| Crystal | Symmetry | Case | Method | Result | measured |
|---|---|---|---|---|---|
| Ca3PbTi4O12 | Pm | face: (1 0 -1) | r2SCAN, with faces that a learned potential relaxed and DFT didn't | 5 nm particle formation energy from slabs optimized with a machine learning potential rather than DFT -3.081 eV/atom | - |
| ZrPt2Si2 | I4/mmm | (103) surface | r2SCAN | surface energy σ 1.1 J m-2 | - |
| Pb4Y5 | Cmce | - | r2SCAN | formation enthalpy -0.8 eV/atom | Pb4Y5 (Pnma): formation enthalpy = -542.3 kJ/mol, or -0.6245 eV/atom (direct isoperibol calorimetry) |
| Ti4CN3 | Pm-3m | - | LDA | average volume per atom 9 Å3/atom | - |